* Cr2MoNb2Ta [Cmmm]: PBEsol+DMFT largest screened d-shell local moment in the paramagnetic phase 0.315 μ_B, max. d-shell μ_inst 2.051 μ_B, m*/m_band 1.217
* MnTe [Cmc21], +2.4% biaxial strain in the (100) plane: PBEsol+DMFT largest screened d-shell local moment in the paramagnetic phase 4.768 μ_B, max. d-shell μ_inst 4.792 μ_B
* ZrNbCN [P4/mmm]: PBEsol+DMFT largest screened d-shell local moment in the paramagnetic phase 0.091 μ_B, max. d-shell μ_inst 1.644 μ_B, m*/m_band 1.058
* MoP [P-6m2]: PBEsol+DMFT largest screened d-shell local moment in the paramagnetic phase 0.000 μ_B, max. d-shell μ_inst 1.717 μ_B, m*/m_band 1.092
* Pd2Si [R-3m]: PBEsol+DMFT largest screened d-shell local moment in the paramagnetic phase 0.018 μ_B, max. d-shell μ_inst 0.743 μ_B, m*/m_band 1.018
* TiCrMo [Imma]: PBEsol+DMFT largest screened d-shell local moment in the paramagnetic phase 0.191 μ_B, max. d-shell μ_inst 2.019 μ_B, m*/m_band 1.210
* Al3MoZr4 [I4/mmm]: PBEsol+DMFT largest screened d-shell local moment in the paramagnetic phase 0.061 μ_B, max. d-shell μ_inst 1.660 μ_B, m*/m_band 1.010
* BaPbNb2O6 [Fm-3m], at 7.5 GPa: PBEsol+DMFT largest screened d-shell local moment in the paramagnetic phase 0.180 μ_B, max. d-shell μ_inst 1.485 μ_B, m*/m_band 1.202